Within PET-MAD-S 1.6 (machine-learned potential), Pd5Ag2Au (Cmmm) is found to have a bulk modulus B of 142 GPa. Within GAM, a neutral native Zn interstitial (Zn_i) in SrZn3Sb3 (R-3) (28 atoms per supercell, pure elements as reference) (remark: doubtful: it includes the strain energy of another functional's geometry) is found to have a formation enthalpy of 0.33 eV. As measured, Ga2O3 (β) has an electron affinity of 4 eV (bulk). Within rSCAN, the (0001) surface of α-Ga2O3 (R-3c) (9.0 Å film) is found to have an electron affinity χ of 3.63 eV. In3B2PAs4(100) (Imm2) (3.8 Å thick film) was studied in PBEsol, where its specific surface energy equals 0.44 J m-2. Within r2SCAN, a neutral C interstitial in SrGaSi (I41md) (30-atom cell) is found to have a largest displacement magnitude among host-lattice atoms of 0.525 Å. Within HSE06, Ti4CoAl3 (Cm) is found to have a mean atomic volume of 15.3 Å^3/atom. Within PBEsol, Zr6IrSe2 (P-62m) is found to have a DOS within ~0.4 eV of EF of 0.675 states/eV per atom. A Ge substitutional on Si (Ge_Si) in HoMn2Si2 (I4/mmm) (with 25% germanium) was studied in PBEsol, where its length of lattice vector a equals 3.861 Å, its c equals 10.24 Å, its average distance from the dopant site to its 5 nearest neighbors equals 2.405 Å and its change in average atomic volume equals 1.742 %. Within r2SCAN, Ti3Mo2Pt(110) (P4/mmm) (8.9 Å thick film) is found to have a DOS within ~0.2 eV of EF of 1.035 states/eV per atom. Mo2WPt6Cu3 (Cmmm) was studied in optPBE-vdW, where its mean atomic volume equals 14.9 Å^3/atom. Within MS0, the (100) surface of LaAgO (P4/nmm) (6.0 Å film) (remark: doubtful: it includes the strain energy of another functional's geometry) is found to have a specific surface energy of 0.74 J m-2. A (010)-oriented slab of CaNiAl (≈8-Å-thick layer with the outermost Ni substituted by Pt, indices in the ordered crystal's lattice basis) was studied in HSE06, where its calculated Eg equals 0.00 eV. The (110) surface of CoAgCu4 (P4mm) (5.5 Å film) was studied in PBEsol, where its total magnetic moment per atom equals 0.28 Bohr magnetons per atom. Within r2SCAN, half-Heusler ZrPdGe(110) (6.5 Å thick film) (remark: doubtful) is found to have a calculated Eg of 0.00 eV. Within rev-vdW-DF2, ScBiSb2S3Te3 (Pm) is found to have an E_form of -0.58 eV atom⁻¹. Within PBEsol, YV2Al4(101) (I4/mmm) (12.3 Å thick film) is found to have a specific surface energy of 1.91 J m-2. The (100) surface of Sc5Co (C2/m) (10.1 Å film) was studied in HSE06, where its DOS within ~0.2 eV of EF equals 0.826 states/eV per atom. IrRh3(100) (I4/mmm) (9.5 Å thick film) was studied in LDA, where its calculated Eg equals 0.00 eV. Y4BiTe3 (Cmmm) was studied in AM05 (remark: doubtful: it includes the strain energy of another functional's geometry), where its E_form equals -1.23 eV atom⁻¹. Mn3Fe4Co2Ni(110) (Pmmm) (4.0 Å thick film) was studied in HSE06, where its DOS within ~0.2 eV of EF equals 0.364 states/eV per atom, its spin polarization P close to the Fermi level equals -11.90 % and its max. atomic spin moment ms equals 4.135 μ_B. Ti2Cr2C3 (C2/m) was studied in HSE06, where its calculated Eg equals 0.00 eV. Within HSE06+D3(BJ), a free-standing 2D crystal of VSn4Se10 (C2/m) (2 monolayers) (remark: doubtful: the cells may differ in a second way, such as a distortion that only some of them made, so their differences needn't come from the stated change) is found to have a total magnetic moment per atom of 0.07 Bohr magnetons per atom. Within r²SCAN+D3(BJ)+SOC, Mg4La2PtPd(010) (Amm2) (4.3 Å thick film) is found to have a work function Φ of 2.76 eV. Within PET-MAD-S 1.6 (machine-learned potential), Pd6Au5Ag (P2/m) (remark: without LO-TO splitting) is found to have a maximum zone-center phonon frequency (no LO-TO splitting) of 185 cm-1.